Calculated properties

With HISS, we obtain for an O-vacancy defect with NH added, near the a-SiO2/a-InGaZnO4 heterointerface (2.2 Å into the a-InGaZnO4 from interface 1) (remark: one site in one model; a lower structure may be missing; the passivant doesn't stay bonded at the defect; a nearby site is lower; a lower state of another sort isn't counted; includes a wider rearrangement of the stack; an unsure charge correction; not checked against measurements) a NH binding energy Eb (free-radical reference, EF at the a-InGaZnO4 VBM, positive = bound) of 10.51 eV.
With HISS, we obtain for a regular Si-Si bond with added NH near the interface of SiO2 on Si0.75Ge0.25(001) strained to Si (within Si0.75Ge0.25, 1.6 Å from interface no. 1) (remark: one site in one model; a lower structure may be missing; not checked against measurements) a binding energy (positive if bound) relative to a free NH radical, charge 0 before and after of 4.70 eV, an E_bind (> 0 for bound) with respect to free NH•, EF at VBM(Si0.75Ge0.25) of 4.70 eV, an energy released on binding a free NH radical, Fermi level at the middle of the Si0.75Ge0.25 band gap of 4.70 eV and a binding energy relative to the gas-phase NH radical (positive when bound), Fermi energy at the CBM of Si0.75Ge0.25 of 4.70 eV.